DFT results

| compound | space group | functional | Re εr at 633 nm wavelength | imaginary part of the dielectric function at 633 nm |
|---|---|---|---|---|
| tetragonal ScCu2Al2 | I4/mmm | DFT (r2SCAN) | -4.0 | 18 |
| orthorhombic Co3B | Cmcm | DFT (r2SCAN) | -3.0 | 21 |
| trigonal KYCu2P2 | P-3m1 | DFT (r2SCAN) | 13 | 16 |
| orthorhombic NiPt3 | Pmmm | DFT (r2SCAN) | -18 | 26 |
| orthorhombic Pd3PtSi2 | Pmc2_1 | DFT (r2SCAN) | 5.6 | 25 |
| tetragonal Sr2Mg3InSn4 | P-4m2 | DFT (r2SCAN) | 10 | 24 |
| orthorhombic YPdSi2 | Cmcm | DFT (r2SCAN) | -0.05 | 16 |
| orthorhombic Mg2Zn5 | Ibam | DFT (r2SCAN) | -29 | 36 |
| tetragonal SrSc2Pt2 | I4/mmm | DFT (r2SCAN) | -3.4 | 16 |
| hexagonal Ti2NiP2 | P6_3/mmc | DFT (r2SCAN) | 1.0 | 16 |
| BaPd2In3 | Cmcm | DFT (r2SCAN) | -3.7 | 16 |
| orthorhombic La2PtSi | Amm2 | DFT (r2SCAN) | -0.49 | 18 |